DFT results

elementary step CH$_3$OH* → CH$_3$* + OH* over Ir(211) at an (EtCp) precoverage of 1.6 per nm², slab area 1.82 × 10⁻¹⁴ cm² per cell by rev-vdW-DF2 -> C-O distance in the transition state (breaking bond) 2.13 Å, magnitude of the transition state's imaginary frequency (rigid slab) 494 cm-1, net Bader charge on the adsorbate in the transition state -0.20 e, zero-point correction to the forward barrier -0.12 eV